Q: What does DFT-PBEsol give for Y₂ScPt₆Pd₃ (space group #12) (+0.75% biaxial strain in the (010) plane)?
A: The average DOS within approximately ±0.4 eV of the Fermi level is 0.686 states/eV per atom, the elastic strain energy is 1.893 meV atom⁻¹ and the half-trace of the in-plane stress tensor (compression negative) is 2.446 GPa.